| crystal | symmetry | method | result |
|---|---|---|---|
| RaCrS₃ | P6₃/mmc, No. 194 | DFT (r2SCAN) | mean net atomic charge of Ra from Bader analysis 1.59 e; mean net atomic charge of Cr from Bader analysis 1.41 e; mean net atomic charge of S from Bader analysis -1.00 e |
| CsLiThSe₃ | Cmcm, No. 63 | r2SCAN+rVV10 | mean net atomic charge of Cs from Bader analysis 0.80 e; mean net atomic charge of Li from Bader analysis 0.87 e; mean net atomic charge of Th from Bader analysis 2.24 e; mean net atomic charge of Se from Bader analysis -1.30 e |
| PtSnP | P2₁/c, No. 14 | DFT (r2SCAN) | mean net atomic charge of Pt from Bader analysis -0.71 e; mean net atomic charge of Sn from Bader analysis 0.89 e; mean net atomic charge of P from Bader analysis -0.18 e |
| HfPd₁₄Al | P4/mmm, No. 123 | DFT (r2SCAN) | mean net atomic charge of Hf from Bader analysis 1.87 e; mean net atomic charge of Pd from Bader analysis -0.26 e; mean net atomic charge of Al from Bader analysis 1.78 e |
| Cs₂CaCuBr₅ | Cmc2₁, No. 36 | r2SCAN+rVV10 | mean net atomic charge of Cs from Bader analysis 0.84 e; mean net atomic charge of Ca from Bader analysis 1.56 e; mean net atomic charge of Cu from Bader analysis 0.51 e; mean net atomic charge of Br from Bader analysis -0.75 e |
| LaIBr₂ | Cmcm, No. 63 | r2SCAN+rVV10 | mean net atomic charge of La from Bader analysis 1.98 e; mean net atomic charge of I from Bader analysis -0.60 e; mean net atomic charge of Br from Bader analysis -0.69 e |
| TaVCrRu | F4̄3m, No. 216 | DFT (r2SCAN) | mean net atomic charge of Ta from Bader analysis 0.82 e; mean net atomic charge of V from Bader analysis 0.93 e; mean net atomic charge of Cr from Bader analysis -0.13 e; mean net atomic charge of Ru from Bader analysis -1.62 e |
| CuMg₉O₁₀ | C2/m, No. 12 | DFT (r2SCAN) | mean net atomic charge of Cu from Bader analysis 1.15 e; mean net atomic charge of Mg from Bader analysis 1.74 e; mean net atomic charge of O from Bader analysis -1.68 e |
| Ba₃Si₂B₆O₁₆ | P1̄, No. 2 | DFT (r2SCAN) | mean net atomic charge of Ba from Bader analysis 1.68 e; mean net atomic charge of Si from Bader analysis 3.33 e; mean net atomic charge of B from Bader analysis 2.44 e; mean net atomic charge of O from Bader analysis -1.64 e |
| CsCrP₂O₇ | P2₁/c, No. 14 | r2SCAN+U | mean net atomic charge of Cs from Bader analysis 0.90 e; mean net atomic charge of Cr from Bader analysis 2.03 e; mean net atomic charge of P from Bader analysis 3.88 e; mean net atomic charge of O from Bader analysis -1.53 e |
| Mg5Pd3Ag | P63/mcm | DFT (r2SCAN) | mean net atomic charge of Mg from Bader analysis 1.54 e; mean net atomic charge of Pd from Bader analysis -2.28 e; mean net atomic charge of Ag from Bader analysis -0.84 e |
| ordered Mg₃.₅Zn₀.₅Pd | P3m1, No. 156 | DFT (r2SCAN) | mean net atomic charge of Mg from Bader analysis 1.42 e; mean net atomic charge of Pd from Bader analysis -3.49 e; mean net atomic charge of Zn from Bader analysis -2.97 e |
| Mg₂In₃Bi | P1̄, No. 2 | DFT (r2SCAN) | mean net atomic charge of Mg from Bader analysis 1.46 e; mean net atomic charge of In from Bader analysis -0.36 e; mean net atomic charge of Bi from Bader analysis -1.85 e |
| ordered SrMg₀.₅Zn₁.₅Cu₂ | P4̄m2, No. 115 | DFT (r2SCAN) | mean net atomic charge of Sr from Bader analysis 1.37 e; mean net atomic charge of Mg from Bader analysis 1.36 e; mean net atomic charge of Cu from Bader analysis -0.79 e; mean net atomic charge of Zn from Bader analysis -0.32 e |
| BaTa₄S₈ | P1̄, No. 2 | r2SCAN+rVV10 | mean net atomic charge of Ba from Bader analysis 1.45 e; mean net atomic charge of Ta from Bader analysis 1.75 e; mean net atomic charge of S from Bader analysis -1.06 e |
| Ag₃Au₆Ge | P2₁/m, No. 11 | DFT (r2SCAN) | mean net atomic charge of Ag from Bader analysis 0.25 e; mean net atomic charge of Au from Bader analysis -0.19 e; mean net atomic charge of Ge from Bader analysis 0.41 e |
| La₂Y₃Pt₄ | P2₁/c, No. 14 | DFT (r2SCAN) | mean net atomic charge of La from Bader analysis 1.47 e; mean net atomic charge of Y from Bader analysis 1.65 e; mean net atomic charge of Pt from Bader analysis -1.97 e |
| SrScSb | P4/nmm, No. 129 | r2SCAN+rVV10 | mean net atomic charge of Sr from Bader analysis 1.28 e; mean net atomic charge of Sc from Bader analysis 1.00 e; mean net atomic charge of Sb from Bader analysis -2.28 e |
| Ba₇CuFe₆F₃₄ | C2/m, No. 12 | r2SCAN+U | mean net atomic charge of Ba from Bader analysis 1.76 e; mean net atomic charge of Cu from Bader analysis 1.45 e; mean net atomic charge of Fe from Bader analysis 2.14 e; mean net atomic charge of F from Bader analysis -0.78 e |
| Cd₅O₄(OH)₂ | P3̄m1, No. 164 | r2SCAN+rVV10 | mean net atomic charge of Cd from Bader analysis 1.27 e; mean net atomic charge of O from Bader analysis -1.25 e; mean net atomic charge of H from Bader analysis 0.56 e |
| SrPdAuGe₂ | I4̄m2, No. 119 | DFT (r2SCAN) | mean net atomic charge of Sr from Bader analysis 1.43 e; mean net atomic charge of Pd from Bader analysis -0.52 e; mean net atomic charge of Au from Bader analysis -0.75 e; mean net atomic charge of Ge from Bader analysis -0.08 e |
| CuClF₁₀ | P2₁/c, No. 14 | r2SCAN+rVV10 | mean net atomic charge of Cu from Bader analysis 1.56 e; mean net atomic charge of Cl from Bader analysis 2.67 e; mean net atomic charge of F from Bader analysis -0.42 e |
| KAg₂MnCl₆ | P1, No. 1 | r2SCAN+U+rVV10 | mean net atomic charge of K from Bader analysis 0.86 e; mean net atomic charge of Ag from Bader analysis 0.74 e; mean net atomic charge of Mn from Bader analysis 1.47 e; mean net atomic charge of Cl from Bader analysis -0.64 e |
| Sc₂CuAl₃ | Pmm2, No. 25 | DFT (r2SCAN) | mean net atomic charge of Sc from Bader analysis 1.43 e; mean net atomic charge of Cu from Bader analysis -1.68 e; mean net atomic charge of Al from Bader analysis -0.39 e |